When w-Al0.67Sc0.33N:B with B at 16.7% of cation sites ((0001)-oriented film at -3% biaxial strain, single Al24Sc16B8N48 special quasirandom structure) is calculated with DFT (PBEsol) (remark: the same calculation in r2SCAN+rVV10 missed its lab check), the in-plane optical dielectric constant (perpendicular to c) is 5.83 and the electronic contribution-only relative permittivity ε_∞,33, 3 ∥ c is 5.91.

When Si-doped wurtzite AlN with Si on 6.25% of cation sites and charge-compensating vacancies on 2.08% of cation sites (fully relaxed, single Al44Si3N48 SQS) is calculated with DFT (PBEsol) (remark: the same calculation in r2SCAN+rVV10 missed its lab check), the electromechanical coupling coefficient k_t² is 7.8 %.

When a Zn atom (bonded to 4 O at 1.94 to 2.04 Å) in In-Zn-O in the amorphous phase (In:Zn at. ratio 1:3) (non-defective cell, melt-quench realization 2) is calculated with LAK on r2SCAN geometries (remark: such values missed their lab check; a learned potential made the glass), the ⁶⁷Zn quadrupole coupling constant (C_Q) is 15.2 MHz.

We ran DFT (PBEsol) on an adsorbed Ti atom on Si-terminated TiSi(100) (FeB type) (most stable bulk-truncated termination) (remark: the same calculation in r2SCAN missed its lab check on pure metals' adatoms; a lower path may exist; uses lower magnetic states in which it wasn't relaxed; this ideal face wouldn't be stable in equilibrium) and found that its migration barrier across [010] is 1.75 eV.